Computed values

zinc-blende silicon carbide, Mo<sub>Si</sub>, 1×10^20 uncharged defects per cm³, each with 2 unpaired electrons
functional: PBEsol (partly with r2SCAN force constants) + T-matrix and Boltzmann transport
remark: the same calculation in r2SCAN missed its lab check; leaves out scattering by the defect's spin or reorientation; may not be converged in the phonon mesh; from a small supercell, whose images affect the defect strongly
κ<sub>L</sub> (300 K, boundary MFP 20 nm): 30.1 W m-1 K-1
κ<sub>L</sub> (300 K, boundary MFP 100 nm): 66.2 W m-1 K-1
κ<sub>L</sub> (300 K, boundary MFP 1000 nm): 106 W m-1 K-1

indium gallium zinc oxide (ZnInGaO<sub>4</sub>) (No. 160), Cr<sub>Ga</sub>, ordered structure, charge state +1, 2 unpaired electrons, phonon-carrier scattering neglected, directionally averaged
functional: PBEsol (partly with r2SCAN force constants) + T-matrix and Boltzmann transport
remark: the same calculation in r2SCAN missed its lab check on dopants that give free carriers; the defect's scattering is probably a little low; leaves out scattering by the defect's spin or reorientation; the real, disordered material conducts heat much less well
lattice contribution to the thermal conductivity at 300 K with 1 × 10¹⁷ defects per cm³: 23.2 W m-1 K-1
κ<sub>L</sub> at 300 K with 1 × 10¹⁸ defects/cm³: 23.2 W m-1 K-1
lattice thermal conductivity κ<sub>l</sub> (300 K, 1e19 defects/cm³): 23.1 W m-1 K-1
lattice thermal conductivity at 300 K for a defect concentration of 1 × 10²⁰ cm⁻³: 22.3 W m-1 K-1
κ<sub>ph</sub> (T = 300 K, n<sub>def</sub> = 1 × 10²¹ cm⁻³): 18.1 W m-1 K-1

wurtzite aluminum nitride, Ru<sub>Al</sub>, charge state +1, free-carrier scattering neglected, defect concentration 1 × 10²⁰ cm⁻³, directionally averaged
functional: HSE06 (partly with r2SCAN force constants) + T-matrix and Boltzmann transport
remark: the same calculation in r2SCAN missed its lab check on dopants that give free carriers; the defect's scattering is probably a little low; from a small supercell, whose images affect the defect strongly
κ<sub>L</sub> (300 K, boundary MFP 20 nm): 28.9 W m-1 K-1
κ<sub>L</sub> (300 K, boundary MFP 100 nm): 58.5 W m-1 K-1
κ<sub>L</sub> (300 K, boundary MFP 1000 nm): 88.2 W m-1 K-1

corundum-type gallium oxide, B<sub>Ga</sub>, neutral charge state, relaxed off-site B, defect density 1e20 cm^-3, orientation-averaged
functional: PBEsol (partly with r2SCAN force constants) + T-matrix and Boltzmann transport
remark: the same calculation in r2SCAN missed its lab check; the change in the bonds probably reaches beyond the atoms calculated
LTC at 300 K with the defect modelled solely by its mass difference ΔM: 14.8 W m-1 K-1
κ<sub>L</sub> (300 K, defect IFC perturbation only): 12.8 W m-1 K-1